First-principles data

Ca4HfZr3S12 in Pm / PBEsol / formation energy from the elements: -1.81 eV per atom
hexagonal OsN3O3Br in P63mc, hexagonal / r²SCAN+D3(BJ) / formation energy from the elements: -0.10 eV per atom
orthorhombic EuPtAs2 in Cmcm, orthorhombic / r²SCAN (remark: doubtful: it includes the strain energy of another functional's geometry) / formation energy from the elements: -0.97 eV per atom
trigonal CsGeSbI6 in P-31c, trigonal / r²SCAN / formation energy from the elements: -0.82 eV per atom
Ti5Ge3Se in P63/mcm / PBEsol / formation energy from the elements: -0.82 eV per atom
hexagonal Ba4Co2AuZn in P-6m2, hexagonal / r²SCAN / formation energy from the elements: 0.01 eV per atom
Sr2MnWO6 in P21/c / TM (remark: not the ground state; doubtful: it includes the strain energy of another functional's geometry) / formation energy from the elements: -2.56 eV per atom
BaSr2CaSb2O in I4mm / MACE-MPA-0 (machine-learned potential) / formation energy from the elements: -1.59 eV per atom
CoNi in Pm-3m / MS1 / formation energy from the elements: 0.00 eV per atom
Ti2NbNi3 in Amm2 / PET-OMat-S (machine-learned potential) / formation energy from the elements: -0.07 eV per atom
tetragonal ordered Sn0.2Ge0.8Se0.6Te0.4 in I4mm, tetragonal / PBEsol / formation energy from the elements: -0.19 eV per atom
SnY4S7 in P-3m1 / SCAN+rVV10 / formation energy from the elements: -2.03 eV per atom